pristine InP (110) facet, Sn atom (in C6H18N3Sn; bonded to 3 N) of reacted Sn(NMe2)4 (split into C6H18N3Sn (on In) and C2H6N (on P)), coverage = 0.68/nm2 by HSE06 ΔSCF on r2SCAN+rVV10 geometries (remark: its lab check passed, but had no case like this; its calibration, in a metal, may not carry over; other products may be lower) => Sn 3d5/2 BE (vs. E_vac of the adsorbate-free surface, one-point calibration to experiment) 490.59 eV
Ge(100)-p(2×2) (clean, buckled dimers), Sn atom (in C6H18N3Sn; bonded to 3 N, and to Ge of the surface) of the adsorbed product of the step Sn(NMe2)4 → Sn(NMe2)3* + NMe2*, coverage = 0.78/nm2 by r2SCAN ΔSCF on r2SCAN+rVV10 geometries (remark: its lab check passed, but had no case like this; its calibration, in a metal, may not carry over; the product may have lower forms; less sure, as electrons probably drifted into a level that the hole pulls down) => Sn 3d5/2 BE (vs. E_vac of the adsorbate-free surface, one-point calibration to experiment) 491.54 eV